First-principles data

Hg1 Mg1 Te2(11-20) surface (space group #160), 4.6 Å thick by DFT-r2SCAN → surface energy per unit area 0.23 J m⁻²